Calculated properties

1. LaNbO4 (lanthanum orthoniobate) (P2/c, monoclinic): DFT-r2SCAN La-site bond length averaged over the 8 nearest neighbours 2.508 Å